Calculated properties

formula & space group & theory & computed minimum direct band gap [eV] \\
\hline
Cu2ZnSiSe3S & Cm & HSE06 & 1.82 \\